DFT results

## CsCaCrCl$_{6}$ (P312)
r²SCAN+U+rVV10 results
magnetisation: 0.12 T

## Sr2Pd6AuGe (C2/m)
r²SCAN results
states at Fermi level with spin-orbit coupling: 0.36 per eV per atom